Simulation summary

Ca₃YAu₄Li₄ (space group Cm, no. 8) / r²SCAN+SOC / formation energy per atom -0.6 eV atom⁻¹
Ba₄Te₃O (space group Pm3̄m, no. 221) / PBEsol / formation energy per atom -1.7 eV atom⁻¹
Ga₃In₂P₄Sb (space group Cm, no. 8) / PBEsol / formation energy per atom -0.2 eV atom⁻¹
V₂S₃Se (space group Pm, no. 6) / r²SCAN (remark: doubtful: it includes the strain energy of another functional's geometry) / formation energy per atom -1.0 eV atom⁻¹